[r²SCAN] AuSb2 (space group Pa-3), Cu on the Au site, 1 in 8: cell length a = 6.693 Å, mean dopant–neighbour distance over the 6 closest atoms = 2.688 Å, lattice volume change on a per-atom basis = -1.615 %
[GGA-PBE] rock salt NiO, (001) slab, 6.3 Å film (remark: not the ground state): DOS near EF (about ±0.2 eV) = 0.832 states/eV per atom, spin polarization around the Fermi energy = -13.90 %, largest local spin magnetic moment μ_spin = 1.331 Bohr magnetons
[GGA-PBEsol] RuPtCu2Al8 (space group C222), neutral vacancy on the Al sublattice (next to 11 Al, 2 Cu and 2 Pt), 36-atom cell: DOS near EF (about ±0.4 eV) = 0.417 states/eV per atom
[LDA] Ge2BiSbTe5 (space group Cm), (010) slab, 6.1 Å film: calculated E_gap = 0.88 eV
[SevenNet-l3i5 (machine-learned potential)] FeB-type HfSi, neutral vacancy on the Si sublattice, 32-atom cell, Hf-rich: formation energy E_f = 0.26 eV
[PBEsol+SOC] WSn2 (space group P6222), (0001) surface, 15.0 Å film (remark: doubtful: it includes the strain energy of another functional's geometry): surface energy = 0.98 J m⁻²
[GGA-PBEsol] γ-CuTi-type TiAg, (110) slab, 4.1 Å film: mean distance to the closest neighbouring atom = 2.725 Å, slab thickness d between the centres of the outermost atoms = 1.995 Å, smallest interatomic separation = 2.661 Å
[HSE03] GeSi3 (space group R3m): calculated E_gap = 0.95 eV
[GGA-PBE] AgO (space group P4_2/mmc), S on the O site, 1 in 16: cell length a = 3.322 Å, unit cell dimension c = 5.610 Å, mean dopant–neighbour distance over the 4 closest atoms = 2.354 Å, lattice volume change on a per-atom basis = 2.690 %
[PBE0@PBE] CdZnTe2 (space group R3m), (11-20) surface, 4.5 Å film: calculated minimum direct energy gap = 3.529 eV
[r²SCAN] AlB2-type MgB2 (space group P6/mmm): DOS near EF (about ±0.4 eV) = 0.202 states/eV per atom
[r²SCAN] HfCrFe2 (space group P4/mmm): DOS near EF (about ±0.4 eV) = 1.030 states/eV per atom
[CHGNet 0.3.0 (machine-learned potential)] L10 PdAu (space group P4/mmm), (110) surface, 12.0 Å film: surface energy = 0.77 J m⁻²
[r²SCAN+rVV10] LuOs2Si2 (space group I4/mmm): DOS near EF (about ±0.2 eV) = 0.562 states/eV per atom
[LDA] antifluorite Na2Se (space group Fm-3m), (110) surface, 4.8 Å film: surface energy = 0.42 J m⁻²
[LDA] CaAlAs (space group P3m1), (11-20) slab, 9.9 Å film: ionisation energy = 3.64 eV